DFT results

When a neutral vacancy on the strontium sublattice in rhombohedral RhYSr$_3$O$_6$ (R$\bar{3}$c, rhombohedral) (under strontium-rich conditions) is calculated with DFT-r2SCAN, the defect formation energy (no ionic relaxation) is 8.10 eV and the change in total magnetic moment is 2 μ_B. We ran DFT-r2SCAN on a neutral Ga vacancy in Mo2Ga2C (P63/mmc) (Ga-rich) and found that its defect formation energy (no ionic relaxation) is 2.52 eV and its change in total magnetic moment is 0.0 μ_B. We ran DFT-r2SCAN on a neutral vacancy on the iridium sublattice in tolovkite (IrSbS) (P2$_1$3, cubic) (under iridium-rich conditions) and found that its defect formation energy (no ionic relaxation) is 3.75 eV and its change in total magnetic moment is 1 μ_B. When a neutral Sc vacancy in CoSc7Br12 (R-3) (site 3b at 0 0 0.5, Sc-rich) is calculated with r2SCAN+rVV10, the defect formation energy (no ionic relaxation) is 2.75 eV and the change in total magnetic moment is 3 μ_B. When a neutral vacancy on the fluorine sublattice in cubic Zn$_3$Sb$_4$O$_6$F$_6$ (I$\bar{4}$3m, cubic) (under fluorine-rich conditions) is calculated with DFT-r2SCAN, the defect formation energy (no ionic relaxation) is 5.47 eV and the change in total magnetic moment is 0.9 μ_B. We ran DFT-r2SCAN on a neutral vacancy on the iridium sublattice in orthorhombic AlIrY (Pnma, orthorhombic) (under iridium-rich conditions) and found that its defect formation energy (no ionic relaxation) is 2.81 eV and its change in total magnetic moment is 0.0 μ_B. We ran DFT-r2SCAN on a neutral vacancy on the lanthanum sublattice in hexagonal Au$_2$La (P6/mmm, hexagonal) (under lanthanum-rich conditions) and found that its defect formation energy (no ionic relaxation) is 3.88 eV. When a neutral vacancy on the copper sublattice in dehydrated dioptase (copper(II) metasilicate) (under copper-rich conditions) is calculated with DFT-r2SCAN, the defect formation energy (no ionic relaxation) is 4.66 eV and the change in total magnetic moment is 1.1 μ_B.